Simulation summary

Task: estimate the GGA-PBEsol result for F on strained Si(111) (ε = +2%) (remark: counted from the hydrogen-terminated face).
Answer: surface stress change Δτ -0.342 N/m

Task: estimate the GGA-PBE result for ThSi2 (I41/amd).
Answer: formation energy from the elements -0.6 eV/atom
When it is measured, the formation enthalpy is -42 kcal/mol (Cc (tetragonal, α), 298 K).